trigonal AlGa5P3Sb3 in P3m1 was studied in PBEsol (remark: doubtful: it includes the strain energy of another functional's geometry), where its E_f equals -0.19 eV per atom.